Q: What does r2SCAN meta-GGA give for hexagonal TiS in P-6m2?
A: The averaged Ti self-IFC is 209 N/m and the averaged S self-IFC is 194 N/m.

Task: estimate the r2SCAN+U result for rhombohedral CoSc2TiO6 in R3 (remark: without LO-TO splitting).
Answer: maximum zone-center phonon frequency (no LO-TO splitting) 682 cm⁻¹

Q: What does r2SCAN+U give for tetragonal SnVO4 in I41md?
A: The Sn-projected mean phonon frequency is 211 cm⁻¹, the V-projected mean phonon frequency is 285 cm⁻¹ and the O-projected mean phonon frequency is 457 cm⁻¹.

Task: estimate the r2SCAN meta-GGA result for monoclinic SrSi7N10 in Pc.
Answer: cv at 298 K 0.594 J/g·K

Task: estimate the r2SCAN meta-GGA result for the Ir 4f core level of orthorhombic Ru3IrO8 in Immm (reference: iridium, in space group 225).
Answer: core-level binding energy referenced to the Fermi level 61.45 eV, XPS binding energy shift 0.65 eV, initial-state CLS 0.50 eV and final-state part of the XPS binding energy shift 0.15 eV

Task: estimate the HSE06 + spin-orbit coupling result for holes in mixed-valence perovskite CsAuBr3.
Answer: S (600 K, doping 1e+18 cm⁻³) 546 uV/K, S (600 K, doping 1e+19 cm⁻³) 357 uV/K, S (600 K, doping 1e+20 cm⁻³) 176 uV/K and S (600 K, doping 1e+21 cm⁻³) 54 uV/K

Q: What does r2SCAN meta-GGA give for tetragonal WGe2 in I4/mmm?
A: The phonon cutoff energy is 34 meV.

Q: What does r2SCAN meta-GGA give for monoclinic Ga2Ti2O7 in P21/c?
A: The calculated band gap is 3.76 eV.

Q: What does r2SCAN meta-GGA give for Ti2Pd2GaSb in I-42d?
A: The peak electromechanical coupling k² of the shear thickness mode is 0.0 %, the maximum e31,f of a clamped film is 0.11 C m⁻² and the maximum energy harvesting figure of merit is 0.05 GPa.

Q: What does r2SCAN and r2SCAN+rVV10 give for Rb2TeSe2 in Cmc21?
A: The static k value is 10.0.

Task: estimate the r2SCAN+U and HSE06 result for trigonal Mg2MnF6 in P-31m.
Answer: high-frequency dielectric constant 2.05, ionic part of the relative permittivity 4.05, index of refraction (n) 1.43, n_max − n_min 0.008, reflectivity below the band gap 0.031 and electronic polarisability 6.38 Å³ per formula unit

Task: estimate the r2SCAN meta-GGA result for half-Heusler ScAuSn in F-43m.
Answer: Sc-projected mean phonon frequency 207 cm⁻¹, Au-projected mean phonon frequency 99 cm⁻¹ and Sn-projected mean phonon frequency 133 cm⁻¹

Task: estimate the HSE06 + spin-orbit coupling result for electrons in Sc2Se3 in Fddd.
Answer: S (600 K, doping 1e+18 cm⁻³) -598 uV/K, S (600 K, doping 1e+19 cm⁻³) -400 uV/K, S (600 K, doping 1e+20 cm⁻³) -210 uV/K and S (600 K, doping 1e+21 cm⁻³) -63 uV/K

Task: estimate the r2SCAN+rVV10 result for orthorhombic Cs2SiAs2 in Ibam.
Answer: E_f -0.63 eV per atom

Task: estimate the r2SCAN + spin-orbit coupling result for free carriers (electrons) in perovskite LaRhO3 (remark: The undoped crystal's own electrons and holes change the coefficient by 10 μV/K or more up to 10¹⁸ per cm³ at 600 K and up to 10¹⁹ at 900 K, and the second set's often at heavier doping and lower temperature too. Those values hang on the gap, and on giving electrons and holes the same relaxation time. r2SCAN usually makes a gap too narrow. HSE06 gives these bands a gap of 2.12 eV).
Answer: S (300 K, doping 1e+18 cm⁻³) -711 uV/K, S (300 K, doping 1e+19 cm⁻³) -513 uV/K, S (300 K, doping 1e+20 cm⁻³) -319 uV/K and S (300 K, doping 1e+21 cm⁻³) -152 uV/K

Task: estimate the r2SCAN+rVV10 result for C16H12N2O2 in P-1.
Answer: maximum phonon wavenumber 3227 cm⁻¹, mean vibrational frequency 1135 cm⁻¹, Debye temperature ΘD based on the mean phonon frequency ⟨ω⟩ 2176 K, largest phonon band gap 1438 cm⁻¹, zero-point energy 211.0 meV atom⁻¹ and cv at 298 K 1.05 J/g·K